Task: estimate the HSE06 on r2SCAN+rVV10 geometries result for Hf<sub>0.5</sub>Zr<sub>0.5</sub>O<sub>2</sub>:Sr (3.12 cat%) in the monoclinic P21/c phase with compensating V_O on 1.56% of sites (on a (001) polar-phase template at -1% epitaxial strain, in its own energetically favored orientation, one Zr<sub>16</sub>Hf<sub>15</sub>SrO<sub>63</sub> quasirandom configuration) (remark: not checked against measurements).
Answer: energy relative to the polar Pca21 film -38.9 meV per formula unit